| formula | case | theory | remark | net charge of the most stable defect state at E_F − E_V = 0 in bixbyite In2O3 [e] | stable charge state with the Fermi level at the conduction band minimum of bixbyite In2O3 [e] |
|---|---|---|---|---|---|
| near-interfacial O_i defect in a heterostructure of a-Al2O3 on bixbyite In2O3(001) | 2.7 Å into the amorphous Al2O3 from interface 2, bonded to 1 Al + 1 In + 1 O at charge +2, bonded to 3 Al at charge -2 | DFT-r2SCAN | one site in one model; shallow levels aren't counted; its depth differs with its charge | 2 | 0.00 |